Simulation summary

tetragonal Nb4N3, -3.6% biaxial strain in the (001) plane, other dimensions held / GGA-PBEsol / mean distance to the nearest neighbour: 2.098 Å / shortest distance from N to its first shell of neighbours: 2.098 Å / longest distance from N to its first shell of neighbours: 2.162 Å